Computed values

With r2SCAN shifted to the HSE06 gap, we obtain for MnNdSbO [P4/nmm] (remark: 4f levels left out) a theoretical onset above band gap of 0.37 eV, an onset of direct absorption at 10 per μm of 2.31 eV, a direct absorption at 589 nm of 5.6 per μm and an efficiency of an ideal solar cell 0.5 μm thick by direct absorption of 22.0 %.
With r2SCAN+U, we obtain for TaMnO5 [Pnma] a gap slope with pressure of 15.0 meV/GPa, a theoretical gap slope with log volume of -1.70 eV, a theoretical least direct gap slope with log volume of -1.39 eV, a log moment slope with log volume of -0.05 and a hydrostatic bulk modulus of 113 GPa.
Calculations on CuScGe [P6_3/mmc] with r2SCAN yield a volume of 16.5 Å³/atom.
Calculations on In2Ag [Fm-3m] with r2SCAN yield an interband ε2 (3 eV) of 3.6 and an interband ε2 (5 eV) of 2.4.
Calculations on cerium nitride (CeN) [Fm-3m] with HSE06 yield a theoretical band gap of 0.00 eV. As measured, it has a band gap of 0 eV (a metal, no gap).
Calculations on CuMg4 [I4/m] with r2SCAN yield an interband ε2 (3 eV) of 3.1 and an interband ε2 (5 eV) of 1.3.
Calculations on CoFe9Mn3 [P1] with r2SCAN yield a resistivity times mean free path along worst axis of 22.6 ×10⁻¹⁶ Ω m² and a spin polarisation of current of 74 %.
With r2SCAN, we obtain for PdCuGe [C2/m] a reflectance (450 nm) of 55 %, a reflectance (550 nm) of 60 %, a reflectance (633 nm) of 62 % and a reflectance (650 nm) of 62 %.
With r2SCAN, we obtain for In3Y2 [Fdd2] a states at the Fermi level per eV per atom of its element (Y 4d) of 1.10, a states at the Fermi level per eV per atom of its element (In 5s) of 0.037 and a states at the Fermi level per eV per atom of its element (In 5p) of 0.30.
Calculations on Ca4Bi2O9 [P21/c] with r2SCAN yield a distance to the next valence band of 0.00 eV.
Calculations on La2Pt4AuAl3 [P-4m2] with r2SCAN yield an interband ε2 (3 eV) of 13 and an interband ε2 (5 eV) of 7.6.
With r2SCAN, we obtain for LiRh3Si2 [P-3m1] a plasma frequency of 4.85 eV, a rms Fermi velocity of 6.75 ×10⁵ m/s, a resistivity times mean free path of 16.5 ×10⁻¹⁶ Ω m², a lowest plasma frequency of 4.80 eV, a highest plasma frequency of 4.94 eV and a resistivity times mean free path along best axis of 16.2 ×10⁻¹⁶ Ω m².